First-principles data

With HSE06, we obtain for an O vacancy filled by one H in amorphous InGaZnO<sub>4</sub> (3-site average, local environment 1 Ga + 2 Zn) (remark: a learned potential made the glass; not checked against measurements; in r2SCAN it would probably ionise first at some sites) an E<sub>a</sub>,min of the single hop from H on metal to hydroxyl, q = +1 of 1.23 eV.